First-principles data

compound  symmetry  system  measured  functional  remark  result
(2-1-14) Cu2AsPS2 surface  P3_1  -  -  DFT (r2SCAN)  may be polar  surface energy per unit area 0.54 J/m²
AgCd3  Fm-3m  -  -  DFT (r2SCAN)  -  V/N 19.8 Å³ per atom
ZrPt3  P63/mmc  (10-12) surface  -  r²SCAN+rVV10  -  surface energy per unit area 2.51 J/m²
NaSmGeO4  Pnma  -  -  hybrid DFT (HSE06)  without spin-orbit coupling  electron density-of-states effective mass (HSE06) 0.44 m₀; HSE06 Fermi surface complexity factor for electrons 1; effective mass m* of electrons along the axis of smallest mass from the HSE06 hybrid functional 0.43 m₀; effective mass m* of electrons along the axis of largest mass from the HSE06 hybrid functional 0.48 m₀; HSE06 minimum direct CB1–CB2 splitting near the CBM 1.16 eV; assured HSE06 conduction-band complexity factor 1
Li3SrNiBi5  C2/m  -  -  DFT (r2SCAN)  -  intermediate-to-maximum principal plasma frequency ratio 0.98; flat-surface solar absorptance 28 %; daylight transmittance at a film thickness of 10 nm 62 %; negative of the ratio of the real to the imaginary part of the permittivity at 633 nm 3.25; reflectance (633 nm) 67 %; reflectance difference between polarizations at 633 nm 74 points
TaW2  P4_2/mmc  -  -  DFT (r2SCAN)  -  heat of formation 0.06 eV/atom
MgSi4C4  R-3m  -  -  hybrid DFT (HSE06)  -  magnetic moment 0.00 μ_B/atom
chalcopyrite lithium gallium ditelluride  -  -  band gap 2.31 eV (chalcopyrite)  DD-RSH-CAM with spin-orbit coupling  -  calculated band-gap energy 2.65 eV
ZnIn2TeS3  P2/m  -  -  r²SCAN+rVV10  -  modulus of rigidity 18 GPa; Young's modulus of elasticity 47 GPa
Cd2Te3O8  C2/c  temperature: 900, bands: hse06, carriers: electrons, doping: 19  -  perturbation theory (r²SCAN)  -  high-frequency dielectric constant ε_∞ used in the AMSET calculation 3.7
MgPdO3  R-3  gap: HSE06  -  r²SCAN with the gap of HSE06, with independent particles  -  thickness for OD 3 at 193 nm 46 nm; optical constant n of the film at a wavelength of 193 nm 1.48; film k at 193 nm 2.37
ScCoB4  Cmmm  -  -  DFT (r2SCAN)  -  density ρ 4.76 g cm⁻³; energy above the convex hull of competing phases -38 meV/atom; cohesion energy 6.21 eV/atom; electronic DOS g(E_F) 0.26 per eV per atom
Lu2Co3Ni  P4332  -  -  DFT (r2SCAN)  -  K_0 127 GPa
GeClF2  I4/mcm  -  -  r²SCAN+rVV10  -  V/N 17.8 Å³ per atom
Re8OsIr  Amm2  -  -  DFT (r2SCAN)  -  modulus of rigidity 207 GPa; Young's modulus of elasticity 529 GPa
Ba2Pt2Zn  I4/mmm  -  -  DFT (r2SCAN)  -  calculated band-gap energy 0.00 eV